DFT results

We ran scalar-relativistic PBE0 on the W–Ir pair (neutral atoms, isolated) (collision: head-on, energy: CM frame, electronic state: lowest found) (remark: not checked against measurements) and found that its distance of closest approach at 300 eV is 0.990 Å, its distance of closest approach at 1000 eV is 0.765 Å and its distance of closest approach at 3000 eV is 0.582 Å.
When atomic Cl adsorbed on InP(100)-(2×2), ending in P dimers with one H each (θ = 0.72 nm⁻²) is calculated with r2SCAN+rVV10 (remark: a self-trapped state could be lower; the gap nearly closes, so it's sensitive to the cell and method), the adsorbate net charge from Bader analysis is -0.69 e, the VL shift upon adsorption is 0.69 eV and the absolute net spin population of the adsorbate from Hirshfeld analysis is 0.01 Bohr magnetons.
We ran transition-state theory on rev-vdW-DF2//r2SCAN+rVV10 on the reaction O-H* + SiH2I2 → O-SiH2I* + HI at a full inhibitor layer of (dimethylamino)trimethylsilane (bound by SiMe3(NMe2) + H* → SiC3H9* + C2H7N; 0.7 per nm²) on methyl-functionalized amorphous SiO2 (model of SiOCH) with 2.8 Si-CH3/nm² and 1.4 OH/nm² (in-plane cell area 1.45 nm², pressure of the gas 10 Pa) (remark: not checked against measurements; one patch of a glass that a learned potential made; the slab may have a lower form; with estimated vibrations) and found that its log₁₀ of the net reaction rate per surface site (s⁻¹) at 250 °C, side reactions ignored is -9.8, its log₁₀ of the net reaction rate per surface site (s⁻¹) at 400 °C, side reactions ignored is -7.9 and its log₁₀ of the net reaction rate per surface site (s⁻¹) at 550 °C, side reactions ignored is -6.6.
When the aqueous cleavage of the Si-N bond of Si(NHSiH3)2F-NHSiH3 (a cluster model of silicon nitride) by water (helped by H2SO4) (3 further explicit waters, etchant at 1 mol/L, its parts already together, associative path) is calculated with B3LYP-D4/C-PCM (remark: this method missed its lab check; ωB97M-V's Si-N barriers are far below those from measured etch rates), the Gibbs free energy at 25 °C of the upper point relative to the lower point (points taken from the ωB97M-V barrier) is 55.5 kJ/mol.
We ran r2SCAN+rVV10 on a Si atom (bonded to 3 C and Cl) of intact adsorbed SiMe3Cl on amorphous Al2O3 with 7.2 F per nm² (coverage 0.90 per nm²) (remark: one small patch, and a learned potential made the glass; the surface is metastable, as it has a lower form) and found that its shortest Si-C bond distance is 1.84 Å, its longest Si–C bond is 1.86 Å, its bond distance R(Si–Cl) is 2.18 Å and its z coordinate relative to the highest non-hydrogen atom of the slab without adsorbate is 1.7 Å.
When EtOH adsorbed on bare bixbyite In2O3(111) (coverage 0.56 per nm², intact) is calculated with r2SCAN+rVV10, the adsorbate net charge from Bader analysis is 0.02 e and the VL shift upon adsorption is -0.41 eV.
When Si–Si bond rupture in aqueous medium with OH⁻ as the etching species (silicon represented by the cluster SiH2F–SiH3) (1 M etchant, 3 more waters treated explicitly, associative channel) is calculated with PBE0-D3(BJ)/SMD//B3LYP-D4 (remark: this method missed its lab check; the change with temperature is unreliable; rough, as its top isn't a saddle), the log10(k_Eyring/s⁻¹) per bond at 80 °C with 1 mol/L etchant is 5.7.
We ran ωB97M-V//ωB97X-D3(BJ) on the gas-phase dissociative ionization e⁻ + Hf(NMe2)3(OiPr) → Hf(NMe2)2(OiPr) + NMe2⁺ + 2 e⁻ (remark: not checked against measurements; a ground state's spin is unsure; the ion is taken intact, though it has a lower isomer) and found that its 0 K thermochemical limit for the reaction is 12.93 eV.
We ran HSE06 + Boltzmann transport with a constant relaxation time on Pt2Ca2Ge (C2/c) (crystal structure from r²SCAN, cell edges b, c, a in order of increasing length) (remark: the same calculation in r2SCAN missed its lab check on Hall coefficients for a constant mean free path; the mean Hall coefficient's sign depends on the scattering that is assumed; so anisotropic that a polycrystal's value can lie far from the mean) and found that its ordinary Hall coefficient R_0 in the weak-field limit at 295 K, averaged over directions (negative for electron-like carriers) is -0.267 ×10⁻¹⁰ m³/C.
We ran DFT-HSE06 on a Nb(Si) center in 4H-SiC (P63mc) (at the k site of Si, total magnetic moment 0 μ_B for q = +1 and 1 μ_B for q = 0) (remark: such values missed their lab check) and found that its emission linewidth at 0 K for electron capture by the +1 charge state is 0.34 eV and its emission linewidth at 0 K for hole capture by the 0 charge state is 0.36 eV.
We ran DFT-PBEsol on the band of the Ge-H stretch of GeH bonded to three Si (one mode per cell) on Si0.5Ge0.5(100), with OH on each dimer's Si and H on its Ge, on alternate sides of the row (simulation cell of 1.2 nm²) (remark: one random arrangement of the alloy) and found that its ω_harm is 1984 cm^-1.
We ran RPBE//rev-vdW-DF2 on CCCCC* → CCC* + C2* on Ni-terminated δ-Ni2Si(100) (lattice parameters b < a < c) (remark: the surface itself rearranges) and found that its activation barrier relative to the adsorbed reactant is 1.71 eV.
We ran DFT-HSE06 on the V(O)-H(i) associate in monoclinic ZrO2 (P21/c) (most stable geometry for each charge state) (remark: the supercell may bias an open shell's anisotropy; not checked against measurements) and found that its dE_f/dε_∥ ((001) biaxial strain, tension positive, charge state -2, E_F = E_VBM) is -178 meV/% and its dE^f/dε under [100] uniaxial tension, charge state -2, E_F = E_V is -99 meV/%.
We ran HSE06 on r2SCAN geometries on an In atom (bonded to 6 O; 2.87 Å from the defect) at interstitial H (charge -1; as H on metal; nearest metals Ga at 1.7 Å, In at 1.7 Å, Ga at 2.6 Å, In at 2.9 Å and In at 3.4 Å) in amorphous In-Ga-O with In:Ga = 3:1 (remark: such values missed their lab check, which had only other elements; a learned potential made the glass; usually not the lowest form at this charge; includes a lasting rearrangement of the glass; the sign means little, as η is near 1) and found that its ¹¹⁵In NMR quadrupolar coupling parameter C_Q is 138 MHz.
We ran LAK on r2SCAN geometries on an In atom (bonded to 6 O; to 5 O without the defect; 3.35 Å from the defect) at an O vacancy holding one H (charge +1; as H on metal; the missing O was bonded to 2 In and 1 Zn; nearest metals In at 1.8 Å, Zn at 1.9 Å, In at 2.1 Å, In at 3.3 Å and Zn at 3.4 Å) in In-Ga-Zn oxide (amorphous, 3:1:1 metal atomic ratio) (remark: such values missed their lab check, which had only other elements; a learned potential made the glass; includes a lasting rearrangement of the glass; the sign means little, as η is near 1) and found that its ¹¹⁵In NMR quadrupolar coupling parameter C_Q is 181 MHz.
When an In atom (neighbours O at 2.11, 2.15, 2.18, 2.29 and 2.55 Å; nearest metal In at 2.83 Å; 4.73 Å from the defect) with the most spin in its sphere at an O vacancy holding one H (charge 0; as H on metal; the missing O was bonded to 1 In, 1 Ga and 1 Zn; nearest metals Zn at 1.4 Å, Ga at 2.0 Å, In at 3.0 Å, In at 3.2 Å and Ga at 3.3 Å) in amorphous InGaZnO4 (cooled at 270 K/ps) is calculated with HSE06 on r2SCAN geometries (remark: a learned potential made the glass; it may ionize in a larger cell; this form is never the stable one in HSE06), the s-orbital spin population in the atom's PAW sphere is 0.119 electrons, the p contribution to the atom's net spin in its projector augmented-wave (PAW) sphere is 0.066 electrons and the d-orbital spin population in the atom's PAW sphere is 0.011 electrons.
When the reaction SiCl2(g) + Cl* → SiCl3* (insertion in a surface bond) at a surface Si atom that is rebonded to a step on Si(001)-(2×1):Cl with rebonded SB steps (surface supercell of 4.73 nm²) is calculated with transition-state theory on rev-vdW-DF2//r2SCAN+rVV10 (remark: not checked against measurements), the log10 k (s⁻¹) for barrier crossing from the adsorbed state, 800 °C is 10.1 and the log10 k (s⁻¹) for barrier crossing from the adsorbed state, 1000 °C is 10.6.
We ran r2SCAN+rVV10 on polar orthorhombic (Pca21) Hf0.5Zr0.5O2 with Gd on 6.25% of the cation sites, Ga on 6.25% of the cation sites and compensating vacancies on 3.12% of the O sites (stress-free, one quasi-random Hf14Zr14Gd2Ga2O62 cell) and found that its mean Born dynamical charge of Gd is 4.04 e, its mean Born dynamical charge of Hf is 5.17 e, its mean Born dynamical charge of Zr is 5.28 e, its mean Born dynamical charge of Ga is 3.48 e and its mean Born dynamical charge of O is -2.60 e.
We ran optB88-vdW//rev-vdW-DF2 on CH2 adsorbed on the Rh (211) facet (remark: the same calculation in rev-vdW-DF2 missed its lab check) and found that its energy of formation from CH4(g) and H2(g) is 0.52 eV.
When an O atom (neighbours Ga at 1.81 Å (which has 4 O), Zn at 1.95 Å (4 O), In at 2.06 Å (4 O); 2.77 Å from the defect) at an O vacancy holding one H (charge 0; as H on metal; the missing O was bonded to 2 Ga and 1 Zn; nearest metals In at 1.9 Å, Zn at 2.2 Å, Ga at 2.7 Å, In at 3.0 Å and Ga at 3.1 Å) in In-Ga-Zn oxide (amorphous, 1:1:2 metal atomic ratio) is calculated with HSE06 on r2SCAN geometries (remark: a learned potential made the glass; it may ionize in a larger cell; this form is never the stable one in HSE06), the s-orbital spin population in the atom's PAW sphere is 0.008 electrons and the p contribution to the atom's net spin in its projector augmented-wave (PAW) sphere is 0.070 electrons.
When the H2O2-induced oxidation in water of the Ga–N linkage in a GaCl2(H2O)–NH2 cluster representing GaN (stepwise oxidation mechanism, 3 additional explicit waters, etchant concentration 1 mol/L) is calculated with ωB97M-V/C-PCM//B3LYP-D4 (remark: this method missed its lab check; includes the metal's uptake of water; the metal may hold too few waters), the ΔG_RC relative to isolated reactants (T = 25 °C) is 15.3 kJ/mol, the Gibbs free energy of the first transition state (Ga-O bond formation and 3 H transfers) relative to the separated reactants at 25 °C is 65.9 kJ/mol, the relative Gibbs energy ΔG of the intermediate (bond uncleaved, incoming non-water group bound to the metal, 25 °C, separated reactants as zero) is 22.1 kJ/mol and the ΔG of the product complex vs. separated reactants (25 °C) is -81.9 kJ/mol.
We ran scalar-relativistic PBE0 on the Cd–I pair (neutral atoms, isolated) (zero of energy at infinitely separated atoms, lowest electronic state obtained) (remark: not checked against measurements) and found that its pair potential V(r) at r = 0.8 Å is 721.6 eV, its pair potential V(r) at r = 0.9 Å is 461.7 eV, its pair potential V(r) at r = 1 Å is 292.9 eV, its pair potential V(r) at r = 1.1 Å is 186.5 eV, its pair potential V(r) at r = 1.2 Å is 120.0 eV and its pair potential V(r) at r = 1.3 Å is 78.18 eV.
We ran PBE0-D3(BJ)/SMD//B3LYP-D4 on OH⁻ attack on the germanium model cluster GeH(GeH3)F-H in water with cleavage of the Ge–H bond (1 M etchant, 3 more waters treated explicitly, associative channel) (remark: this method missed its lab check; the change with temperature is unreliable; rough, as its top isn't a saddle; ωB97M-V's barriers for Ge and SiGe are far above those from measured etch rates) and found that its log10(k_Eyring/s⁻¹) per bond at 80 °C with 1 mol/L etchant is -2.7.
When an O vacancy in amorphous In-Ga oxide (In:Ga = 2:1) (mean over samples) is calculated with DD-PBE0 + transition-state theory with r2SCAN prefactors (remark: a learned potential made the glass; not checked against measurements), the log₁₀ D_eff (cm² s⁻¹) at 100 °C, accounting for trapping in charge state 0, with the Fermi level at the conduction-band minimum is -19.0, the log₁₀ D_eff (cm² s⁻¹) at 200 °C, accounting for trapping in charge state 0, with the Fermi level at the conduction-band minimum is -15.2, the log₁₀ D_eff (cm² s⁻¹) at 300 °C, accounting for trapping in charge state 0, with the Fermi level at the conduction-band minimum is -12.7 and the log₁₀ D_eff (cm² s⁻¹) at 400 °C, accounting for trapping in charge state 0, with the Fermi level at the conduction-band minimum is -11.0.
When a Si atom (bonded to 4 O at 1.62 to 1.63 Å; 5.8 Å into the amorphous SiO2 from the interface) in a stack of bilayer of a-La2O3 on top of a-SiO2 is calculated with DFT-HSE06 (remark: one small model of the interface), the silicon partial atomic charge (IAO scheme, ground state) is 1.83 e.
We ran RPBE//rev-vdW-DF2 on atomic Si adlayer on Ru(10-15) (A = 1.35 nm²) and found that its mean energy of formation per adsorbate from SiH4(g) and H2(g) at 0.7 per nm² is -1.95 eV, its mean energy of formation per adsorbate from SiH4(g) and H2(g) at 3.0 per nm² is -1.77 eV, its mean energy of formation per adsorbate from SiH4(g) and H2(g) at 5.9 per nm² is -1.68 eV, its mean energy of formation per adsorbate from SiH4(g) and H2(g) at 7.4 per nm² is -1.56 eV, its mean energy of formation per adsorbate from SiH4(g) and H2(g) at 8.9 per nm² is -1.41 eV and its mean energy of formation per adsorbate from SiH4(g) and H2(g) at 11.8 per nm² is -1.19 eV.
We ran binary-encounter-Bethe (BEB) theory on Hartree-Fock orbitals with an ωB97M-V threshold on gaseous TiCl4(SMe2) (name: tetrachloro(dimethyl sulfide)titanium) (remark: not checked against measurements; Hartree-Fock's electronic state may differ from DFT's) and found that its electron-impact ionisation rate coefficient for Maxwellian electrons at kT = 2 eV is 3.9e-16 m³/s, its electron-impact ionisation rate coefficient for Maxwellian electrons at kT = 3 eV is 3.8e-15 m³/s, its electron-impact ionisation rate coefficient for Maxwellian electrons at kT = 5 eV is 2.8e-14 m³/s and its electron-impact ionisation rate coefficient for Maxwellian electrons at kT = 10 eV is 1.6e-13 m³/s.
When SiHOC(CH3)(CHC(CH3)(O)) adsorbed on Ni/Si-terminated NiSi(111) is calculated with rev-vdW-DF2 (remark: this method missed its lab check), the formation energy referenced to gas-phase CH4, H2O, SiH4 and H2 is 2.72 eV.
We ran RPBE-D3//r2SCAN+rVV10 on AlMe3 adsorbed on β-Si3N4(0001) with 6.0 Cl and 6.0 NH per nm² (molecular adsorption, coverage 0.67 nm⁻²) (remark: not checked against measurements; at best metastable, as a reacted form is lower in r2SCAN+rVV10) and found that its adsorption energy relative to ½ Al2Me6 is 0.07 eV.
When gaseous PdCl2 (name: palladium dichloride) is calculated with B2GP-PLYP-D3(BJ)//ωB97X-D3(BJ) (remark: not checked against measurements), the vertical ionization energy is 10.65 eV, the adiabatic ionization potential is 10.62 eV, the vertical first electron affinity is 4.05 eV, the electron affinity (adiabatic) is 4.19 eV and the E(neutral) − E(anion) at the anion's equilibrium geometry is 4.49 eV.
We ran rev-vdW-DF2 on the reaction SiH3Br* → SiH3* + Br* on Si-terminated tetragonal WSi2(112) and found that its d_TS(Si-Br), breaking bond is 2.42 Å, its imaginary frequency of the transition state (magnitude, rigid slab) is 128 cm^-1, its q_ads(TS), net Bader charge is -0.08 e and its zero-point energy contribution to the forward activation barrier is -0.02 eV.
We ran DFT-r2SCAN on an O atom (neighbours Ga at 1.83 Å (which has 4 O), Ga at 1.89 Å (5 O), Zn at 2.16 Å (4 O); 2.3 Å from the defect) at an O vacancy holding two H (charge 0; as two H on metals; the missing O was bonded to 3 Ga; nearest metals Ga at 1.8 Å, Ga at 2.0 Å, Ga at 2.4 Å, Ga at 2.8 Å and Zn at 3.2 Å) in amorphous In-Ga-Zn oxide (In:Ga:Zn = 1:4:1) (remark: such values missed their lab check; a learned potential made the glass) and found that its C_Q(¹⁷O) is 4.84 MHz and its electric field gradient asymmetry parameter is 0.22.